DFT results

formula & case & functional & remark & result \\
\hline
(101) surface of α-cristobalite SiO$_2$ with 4.9 Q³ silanols/nm² & band of the C-H stretch of CH2 bonded to two C (the lower in wavenumber of 2 such; one mode per cell) at the reacting site after the step Ru(chd)(CO)3 → Ru(chd)(CO)2* + CO (chd = 1,3-cyclohexadiene), cell area 1.6 nm² & r2SCAN+rVV10 & such values missed their lab check in r2SCAN+rVV10; the product may have lower forms & harmonic frequency ω 2985 cm-1; anharmonic wavenumber estimated from a Morse potential 2851 cm-1; harmonic frequency with H replaced by D 2176 cm-1 \\
β-Si3N4(0001) with 6.0 NH2 and 6.0 NH per nm² & band of the symmetric N-H stretch of weakly hydrogen-bonded NH2 bonded to Hf and Si (one mode per cell) at the reacting site after the step N-Hf(NH2)(NEtMe)2* + NH3 → N-Hf(NH2)2(NEtMe)* + HNEtMe (earlier: Hf(NEtMe)4 binds at N-H and loses NEtMe as HNEtMe, then NH3 replaces the grafted group's NEtMe with NH2, releasing HNEtMe), 1.5 nm² cell & rev-vdW-DF2 & such values missed their lab check in r2SCAN+rVV10; the product may have lower forms & harmonic frequency ω 3346 cm-1 \\